Calculated properties

| Formula | Space group | Case | Theory | Remark | Result |
|---|---|---|---|---|---|
| NbPtSi | F-43m | - | MACE-MPA-0 (machine-learned potential) | - | lowest optical phonon at the zone centre (negative if imaginary) 183.0 cm⁻¹ |
| CuMgO2 | P-6m2, No. 187 | biaxially strained by +2% in the (0001) plane | DFT-r2SCAN | doubtful: the k-mesh, or the interpolation on it, may be too coarse | energy relative to the unstrained cell 5.553 meV/atom |
| MoW | Cmme, No. 67 | biaxially strained by +0.8% in the (001) plane | DFT-PBE | - | density of states within about 0.2 eV of the Fermi level 0.552 states/eV per atom |
| Pd2MnBa | P4/mmm, No. 123 | - | DFT-PBE | doubtful: it includes the strain energy of another functional's geometry | formation energy -0.11 eV per atom |